Calculated properties

## Ba4Na2O11W2 (Amm2)
r2SCAN meta-GGA results
negative of the reaction energy for CO2 uptake: 2.00 eV per molecule
first-step gravimetric CO2 capacity: 11.6 %

## CK4O5 (P-1), species: CO2
r2SCAN meta-GGA results
negative of the reaction energy for CO2 uptake: 3.37 eV per molecule
first-step gravimetric CO2 capacity: 8.9 %

## Ba2LiO6Os (Fm-3m)
r2SCAN meta-GGA results
negative of the reaction energy for CO2 uptake: 1.24 eV per molecule
first-step gravimetric CO2 capacity: 18.6 %

## Ba2NbO6Rh (P-6m2)
r2SCAN meta-GGA results
remark: the crystal is unstable
negative of the reaction energy for CO2 uptake: 1.61 eV per molecule

## barium magnesium rhenium oxide (Ba2MgReO6) (Fm-3m)
r2SCAN meta-GGA results
negative of the reaction energy for CO2 uptake: 1.43 eV per molecule
first-step gravimetric CO2 capacity: 12.6 %

## Sr2PdGe2O7 (C2/c), species: CO2
r2SCAN meta-GGA results
negative of the reaction energy for CO2 uptake: 1.31 eV per molecule
first-step gravimetric CO2 capacity: 12.2 %